Q: What does DFT-PBEsol give for Fe2Co3Ni3 (P-4m2)?
A: The formation energy is -0.04 eV per atom.

Q: What does PW91 give for SnW2O8 (Cmmm)?
A: The formation energy is -1.82 eV per atom.

Q: What does DFT (LDA) give for AlGaMgSe4 (R3m)?
A: The formation energy is -0.76 eV per atom.

Measurements on BaMoO3 (Pm-3m) find a formation enthalpy of -289 kcal/mol (298 K).
Q: What does DFT-PBE give for cubic BaMoO3?
A: The formation energy is -2.38 eV per atom.

Task: estimate the DFT-PBE result for WVO4 (Cmmm) (spins ferromagnetic).
Answer: formation energy -2.14 eV per atom

Task: estimate the PBE+D3(BJ) result for CuSnO2 (P4mm).
Answer: formation energy -0.79 eV per atom

Task: estimate the PET-MAD-S 1.6 (machine-learned potential) result for PtMoSe4 (P3m1) (remark: doubtful: it includes the strain energy of another functional's geometry).
Answer: formation energy -0.43 eV per atom

Q: What does PBE+D3(BJ) give for AlB5N4P2 (P3m1)?
A: The formation energy is -0.25 eV per atom.

Task: estimate the DFT (r2SCAN) result for HgCd2S2Se (P3m1) (remark: doubtful: it includes the strain energy of another functional's geometry).
Answer: formation energy -0.59 eV per atom

Task: estimate the PET-OMat-S (machine-learned potential) result for TiCo2Bi (Fm-3m).
Answer: formation energy 0.07 eV per atom

Q: What does PET-OMat-S (machine-learned potential) give for a sheet of ZrTiSe3Te?
A: The formation energy is -1.10 eV per atom.

Task: estimate the SevenNet-l3i5 (machine-learned potential) result for CdHgTe2 (P3m1).
Answer: formation energy -0.32 eV per atom